The reaction [C2H5O]* + Hf(MeCp)2Me(OMe) → Me* + [C2H5O]Hf(MeCp)2(OMe) (Hf(MeCp)2Me(OMe) = methoxo(methyl)bis(methylcyclopentadienyl)hafnium) at a full inhibitor layer of ethanol (bound by EtOH + OH* → C2H5O* + H2O; 5.9 per nm²) on a-HfO2 with an OH site density of 6.7 sites/nm² (1.19 nm² of surface per supercell) was studied in HSE06-D3(BJ)//r2SCAN+rVV10 (remark: not checked against measurements; a higher saddle may lie on the way; one patch of a glass that a learned potential made), where its transition-state energy (relative to the separated reactants) equals 2.76 eV and its activation barrier (from the adsorbed state) equals 3.67 eV.
The reaction Ru(cymene)(chd·H)* + H2 → RuH(cymene)* + chd·H2 on β-Si3N4(0001) with 6.0 OH and 6.0 NH per nm², carrying the product of O-H* + Ru(cymene)(chd) → O-Ru(cymene)(chd·H)* (1.50 nm² surface unit cell, gas-phase pressure of 10 Pa) was studied in transition-state theory on r2SCAN+rVV10 (remark: not checked against measurements; the slab has a lower form), where its Arrhenius activation energy of desorption of the gaseous product (250 °C) equals 0.40 eV, its log10 of the prefactor of desorption of the gaseous product in s⁻¹ (250 °C) equals 16.5 and its log10 of the rate constant of desorption of the gaseous product in s⁻¹ (250 °C) equals 12.7.
The reaction Ru(tmm)(CO)3 → C7H5O3Ru* + H* (by C-H scission; Ru(tmm)(CO)3 = tricarbonyl(trimethylenemethane)ruthenium) at a full inhibitor layer of 3-hexyne (bound by hexyne → C6H9* + ½ H2; 3.0 per nm²), less one molecule per cell, on Pt (111), bare (1.67 nm² of surface per supercell) was studied in rev-vdW-DF2//r2SCAN+rVV10 (remark: not checked against measurements), where its transition-state energy (relative to the separated reactants) equals 0.36 eV, its activation barrier (from the adsorbed state) equals 0.45 eV, its shift of the transition-state energy by the inhibitor (inhibited less uninhibited surface, each at its best site) equals 2.69 eV and its reaction energy (from the separated reactants to the adsorbed products) equals 0.07 eV.
The reaction [C6H7N]* + MoCl5 → [C6H7N]·MoCl5 at a full inhibitor layer of aniline (bound by aniline → aniline*; 0.9 per nm²) on amorphous Al2O3 with 7.2 F per nm² (1.11 nm² cell) was studied in rev-vdW-DF2//r2SCAN+rVV10 (remark: not checked against measurements; one patch of a glass that a learned potential made; the slab has a lower form), where its transition-state energy (relative to the separated reactants) equals 0.32 eV, its activation barrier (from the adsorbed state) equals 1.12 eV, its reaction energy (from the separated reactants to the adsorbed products) equals -0.40 eV and its reaction energy (from the separated reactants to the separated products) equals 0.93 eV.
The reaction N-H* + Ru(PhEt)(Et-chd) → N-Ru(PhEt)(Et-chd·H)* (Ru(PhEt)(Et-chd) = (1-ethyl-1,4-cyclohexadiene)(ethylbenzene)ruthenium) on amorphous Si2N2O substrate exposing 1.7 NH2, 3.4 OH and 3.4 NH sites per square nanometer (1.18 nm² surface unit cell, gas-phase pressure of 10 Pa) was studied in transition-state theory on r2SCAN+rVV10 (remark: this method missed its lab check on sticking probabilities; a lower path may exist; its edge-sharing tetrahedra may be unusually reactive; one patch of a glass that a learned potential made; the product can fall back, so it assumes a further step that takes 1 s; the slab has a lower form; with estimated vibrations), where its log10 of the net rate per site in s⁻¹, ignoring competing reactions (150 °C) equals -20.9, its log10 of the net rate per site in s⁻¹, ignoring competing reactions (250 °C) equals -20.0, its log10 of the net rate per site in s⁻¹, ignoring competing reactions (350 °C) equals -19.4 and its log10 of the net rate per site in s⁻¹, ignoring competing reactions (450 °C) equals -19.0.
Tetrakis(dimethylamido)hafnium adsorbed on a full inhibitor layer of butanethiol (bound by BuSH + NH2* → C4H9S* + NH3; 3.4 per nm²) on (2×1)-reconstructed Si(100) with each dimer capped by one NH2 and one H (NH2 groups all on the same side of the row) (1.18 nm² surface unit cell, gas-phase pressure of 10 Pa) was studied in transition-state theory on rev-vdW-DF2//r2SCAN+rVV10 (remark: not checked against measurements; with estimated vibrations), where its log10 of the equilibrium fractional coverage by the intact molecule, ignoring reactions (250 °C) equals -10.3.
Within r2SCAN+rVV10, a full inhibitor layer of aniline (bound by aniline → C6H6N* + ½ H2) on W (110), bare (A = 1.48 nm², θ = 2.7 molecules nm⁻²) is found to have a work function of 3.13 eV.
Within r2SCAN+rVV10, the reaction O-H* + CoCp(CO)2 → O-Co(CO)2* + CpH (CoCp(CO)2 = dicarbonyl(cyclopentadienyl)cobalt) on TiN(111) with a full monolayer of O at the next-layer N lattice sites and 1/3 ML H bonded to O (0.93 nm² of surface per supercell) (remark: not checked against measurements; a structure isn't fully relaxed) is found to have a reaction energy (from the separated reactants to the adsorbed products) of -0.18 eV and a desorption energy of the gaseous product of 0.85 eV.
The reaction RuCp2 → C10H9Ru* + H* (by C-H scission, with the H going to the surface's O; RuCp2 = bis(cyclopentadienyl)ruthenium) on Mo(110), with half a layer of O in threefold hollows (2×1) (1.12 nm² cell) was studied in r2SCAN+rVV10, where its Bader charge of the reacting Mo atom at the transition state equals 0.34 e, its Bader charge of the reacting O atom at the transition state equals -1.12 e, its Bader charge of the reacting C atom at the transition state equals -0.37 e and its Bader charge of the reacting H atom at the transition state equals 0.18 e.
Within transition-state theory on r2SCAN+rVV10 (no better than guessing on published processes), the initial uptake of Si2H6 with no inhibitor on clean p(2×2)-reconstructed Si(100) surface with asymmetric dimers compared with amorphous HfO2 bearing 6.7 OH groups per nm² (P_prec = 10 Pa) (remark: this method missed its lab check on sticking probabilities; first steps on ideal surfaces, not a film's selectivity; one patch of a glass that a learned potential made; the limits are for a further step that takes 1 s or no time; this approach missed its lab check on selectivity) is found to have a lower limit of log10 of the uptake rate on bare Si over that on HfO2 (500 °C) of 2.9, a lower limit of log10 of the uptake rate on bare Si over that on HfO2 (600 °C) of 1.9, a upper limit of log10 of the uptake rate on bare Si over that on HfO2 (500 °C) of 4.2 and a upper limit of log10 of the uptake rate on bare Si over that on HfO2 (600 °C) of 3.7.
The reaction Hf(NMe2)4 → C8H23HfN4* + H* (by C-H scission; Hf(NMe2)4 = tetrakis(dimethylamido)hafnium) at a full inhibitor layer of bis(dimethylamino)dimethylsilane (bound by SiMe2(NMe2)2 + H* → SiC4H12N* + C2H7N; 1.9 per nm²) on amorphous RuO2 film on Ru(0001) bearing 3.8 OH/nm² (model of the native oxide on Ru) (1.57 nm² of surface per supercell) was studied in optB88-vdW//r2SCAN+rVV10 (remark: not checked against measurements; its electronic state is in doubt; one patch of a glass that a learned potential made), where its transition-state energy (relative to the separated reactants) equals -0.14 eV, its activation barrier (from the adsorbed state) equals 0.99 eV, its shift of the transition-state energy by the inhibitor (inhibited less uninhibited surface, each at its best site) equals 1.78 eV and its reaction energy (from the separated reactants to the adsorbed products) equals -2.04 eV.
Within transition-state theory on HSE06-D3(BJ)//r2SCAN+rVV10, the reaction MoO2Cl2 → MoO2Cl* + Cl* at a full inhibitor layer of aniline (bound by aniline + OH* → C6H6N* + H2O; 3.3 per nm²), less one molecule per cell, on hydroxylated (0001) surface of hexagonal La2O3 with 10.0 OH groups per nm² (1.20 nm² surface unit cell, gas-phase pressure of 10 Pa) (remark: not checked against measurements; from a constrained structure, not a true saddle; the slab has a lower form; the surface has many forms, and lower ones may exist; with estimated vibrations) is found to have a log10 of the rate constant of the reaction from the adsorbed state in s⁻¹ (400 °C) of 11.9.